Computed values

Hf0.25Zr0.75O2:Si (Pca2₁, Si on 3.12% of cation sites), zero pressure, one Zr24Hf7SiO64 SQS
functional: r2SCAN meta-GGA
mean static k value at fixed strain: 25.8
low-frequency dielectric constant along [100], the long axis, at constant strain: 21.1
static dielectric constant along b at fixed strain: 28.5
static relative permittivity εr along the polar c-axis at constant strain: 27.9

anatase TiO2 with 1 Pb for Ti and 2 interstitial H in 16 formula units, lowest arrangement found, stress-free, space group C2, the ideal anatase cell's axes a ≤ b, single domain at 0 K and fixed strain
functional: DFT (PBEsol)
remark: the same calculation in r2SCAN+rVV10 missed its lab check
mean static dielectric constant ε0: 40.9
static dielectric constant along a: 46.2
b-axis static k value: 46.2
c-axis static κ: 30.3

monoclinic Hf0.5Zr0.5O2, space group P21/c, with Ba on 6.25% and W on 6.25% of cation sites, zero pressure, one Hf14Zr14Ba2W2O64 SQS
functional: DFT-LDA
mean static k value at fixed strain: 23.0
smallest principal value of εr^S (static): 18.8
intermediate principal value of the clamped static dielectric tensor: 23.4
largest principal static relative permittivity ε^S: 27.0

vacancy-compensated Lu-doped Pca2₁ HfO2, Lu on 6.25% of cation sites and vacancies on 1.56% of O sites, (001) film, biaxial strain ε = -2%, one quasi-random cation arrangement in a Hf30Lu2O63 cell
functional: r2SCAN meta-GGA
remark: not checked against measurements
mean static k value at fixed strain: 19.9
εzz^S (static, z along the film normal): 21.4
orientationally averaged ε∞: 4.67
low-frequency dielectric constant along [100], the long axis, at constant strain: 17.6
static dielectric constant along b at fixed strain: 20.6
static relative permittivity εr along the polar c-axis at constant strain: 21.4

barium and niobium co-doped tetragonal-phase Hf0.5Zr0.5O2 (P42/nmc), at 6.25% and 12.5% of cation sites, respectively, zero pressure, one Hf13Zr13Nb4Ba2O64 SQS
functional: DFT (PBEsol)
remark: the same calculation in r2SCAN+rVV10 missed its lab check; the tetragonal cell is distorted, and is tetragonal only on average; the cell is held, and may deform if free
mean static k value at fixed strain: 36.6
smallest principal value of εr^S (static): 20.9
intermediate principal value of the clamped static dielectric tensor: 37.9
largest principal static relative permittivity ε^S: 51.0

Sr4Ti3O10:Sn (Ruddlesden-Popper structure, 2 Sn in place of Ti per 2 f.u.), lowest-energy arrangement found, stress-free, space group P21/c, axes of the ideal Ruddlesden-Popper cell with a ≤ b, single domain at 0 K, clamped strain
functional: DFT-LDA
remark: the same calculation in r2SCAN+rVV10 missed its lab check; the Ruddlesden-Popper cell can't hold tilts that may lower it; functionals give different space groups
mean static dielectric constant ε0: 71.4
static dielectric constant along a: 96.8
b-axis static k value: 96.8
c-axis static κ: 20.8

RP-phase Sr4Ti3O10, (001) film clamped to the lattice of LaNiO3, space group Cmce, the ideal Ruddlesden-Popper cell's axes a ≤ b, single domain at 0 K and fixed strain
functional: DFT (PBEsol)
remark: the same calculation in r2SCAN+rVV10 missed its lab check; the Ruddlesden-Popper cell can't hold tilts that may lower it
mean static dielectric constant ε0: 76.5
out-of-plane static dielectric constant: 57.9
static dielectric constant along a: 85.8
b-axis static k value: 85.8
c-axis static κ: 57.9

coherent, periodic (111) multilayer of perovskite-phase BaTiO3 and BaZrO3, cation planes alternating 2 then 2, stress-free, P1, a ≤ b ≤ c in pseudocubic axes, single domain at 0 K, constant-strain (clamped)
functional: DFT (PBEsol)
remark: the same calculation in r2SCAN+rVV10 missed its lab check; a very soft mode makes the permittivity uncertain normal to the layers; functionals disagree on whether it's polar; the cell is polar, so this may be a frozen ferroelectric's response
mean static dielectric constant ε0: 337
ε⊥(ω = 0) normal to the layers: 164
static dielectric constant along a: 710
b-axis static k value: 179
c-axis static κ: 126

tetragonal (P42/nmc) HfO2 with La on 12.5% of the cation sites and compensating vacancies on 3.12% of the O sites, with the dopants filling adjacent cation planes in turn, normal to the polar phase's b axis, stress-free, Hf28La4O62 cell
functional: HSE06 hybrid DFT
remark: the same calculation in r2SCAN+rVV10 missed its lab check; the tetragonal cell is distorted, and is tetragonal only on average
mean static k value at fixed strain: 29.8
smallest principal value of εr^S (static): 27.1
intermediate principal value of the clamped static dielectric tensor: 30.3
largest principal static relative permittivity ε^S: 32.1

Ca-doped, O-deficient tetragonal Hf0.75Zr0.25O2 (P42/nmc) with Ca on 3.12% of cation sites and compensating vacancies on 1.56% of O sites, zero pressure, one Hf23Zr8CaO63 SQS
functional: DFT (PBEsol)
remark: the same calculation in r2SCAN+rVV10 missed its lab check; linear only in small fields; functionals disagree widely
mean static k value at fixed strain: 64.5
smallest principal value of εr^S (static): 20.6
intermediate principal value of the clamped static dielectric tensor: 80.2
largest principal static relative permittivity ε^S: 92.7

monoclinic P21/c ZrO2 with 12.5% cation-site Sc doping and 3.12% of O sites vacant for charge compensation, epitaxially strained to the (001) plane of the polar phase at 0% biaxial strain, in its own lowest-energy orientation, single Zr28Sc4O62 SQS
functional: r2SCAN meta-GGA
remark: not checked against measurements
mean static k value at fixed strain: 19.3
ε⊥ at constant strain (long axis ∥ film normal, twofold axis in the film plane): 16.9
orientationally averaged ε∞: 4.76
smallest principal value of εr^S (static): 16.4
intermediate principal value of the clamped static dielectric tensor: 20.5
largest principal static relative permittivity ε^S: 20.8

polar orthorhombic (Pca21) HfO2 with Y on 12.5% of the cation sites and W on 6.25% of the cation sites, stress-free, one quasi-random Hf26Y4W2O64 cell
functional: r2SCAN+rVV10
mean static k value at fixed strain: 22.6
low-frequency dielectric constant along [100], the long axis, at constant strain: 19.3
static dielectric constant along b at fixed strain: 25.2
static relative permittivity εr along the polar c-axis at constant strain: 23.4

polar orthorhombic (Pca21) Hf0.5Zr0.5O2 with Ga on 3.12% of the cation sites and F on 1.56% of the anion sites, stress-free, one quasi-random Zr16Hf15GaO63F cell
functional: r2SCAN meta-GGA
mean static k value at fixed strain: 23.6
low-frequency dielectric constant along [100], the long axis, at constant strain: 20.6
static dielectric constant along b at fixed strain: 25.4
static relative permittivity εr along the polar c-axis at constant strain: 24.9

tetragonal (P42/nmc) ZrO2 with Sc on 6.25% of the cation sites and W on 3.12% of the cation sites, stress-free, one quasi-random Zr29Sc2WO64 cell
functional: r2SCAN meta-GGA
remark: the same calculation in r2SCAN+rVV10 missed its lab check; the cell is held, and may deform if free
mean static k value at fixed strain: 54.8
smallest principal value of εr^S (static): 19.3
intermediate principal value of the clamped static dielectric tensor: 66.3
largest principal static relative permittivity ε^S: 78.9

monoclinic (P21/c) ZrO2 with N on 1.56% of the anion sites and Cl on 1.56% of the anion sites, stress-free, Zr32O62NCl cell
functional: HSE06 hybrid DFT
mean static k value at fixed strain: 19.8
smallest principal value of εr^S (static): 16.8
intermediate principal value of the clamped static dielectric tensor: 20.6
largest principal static relative permittivity ε^S: 22.0

monoclinic P21/c Hf0.25Zr0.75O2 with 6.25% cation-site Y doping and 1.56% of O sites vacant for charge compensation, zero pressure, one Zr23Hf7Y2O63 SQS
functional: r2SCAN meta-GGA
mean static k value at fixed strain: 19.1
smallest principal value of εr^S (static): 16.3
intermediate principal value of the clamped static dielectric tensor: 19.7
largest principal static relative permittivity ε^S: 21.3